Simulation summary

InCl [Cmcm], (001)-plane biaxial strain: +1.5% by PBEsol → strain energy 0.717 meV per atom, average in-plane normal stress (+ tensile, − compressive) 0.270 GPa
Ga5NAs4 [R3m] by r²SCAN+rVV10 → mean atomic volume 20.2 Å³ per atom
PtSe2I6 [P-1] by rVV10 → mean atomic volume 36.5 Å³ per atom
HfZn3Ga3 [R-3m] by PBEsol → E_form -0.19 eV atom⁻¹
pyrite-type PtSb2 [Pa-3], -0.75% biaxial strain in the (001) plane by rev-vdW-DF2 → DOS within ~0.4 eV of EF 0.198 states/eV per atom, strain energy 2.024 meV per atom, average in-plane normal stress (+ tensile, − compressive) -1.896 GPa
Mg2ScNbO6 [R3] by PBEsol → calculated band gap 3.83 eV
CuZn2WAs4 [I-42m] by HSE06 → mean atomic volume 22.6 Å³ per atom
CuAu-ordered CuInS2 [P-4m2], -0.5% biaxial strain in the (001) plane by PET-MAD-S 1.6+D3(BJ) (machine-learned potential) → strain energy 0.225 meV per atom, average in-plane normal stress (+ tensile, − compressive) -0.346 GPa
CsBe4As3 [P4/mmm] by r2SCAN → B0 50 GPa
MgPbPAs [I212121] by r2SCAN → calculated band gap 0.48 eV
MgGeSb2O8 [C2/m] by r²SCAN+D3(BJ)-ATM (remark: without LO-TO splitting) → highest optical phonon frequency at Γ 833 1/cm
Ti2ZnN MAX phase, +2% biaxial strain in (0001), no Poisson relaxation by WC → DOS within ~0.2 eV of EF 0.501 states/eV per atom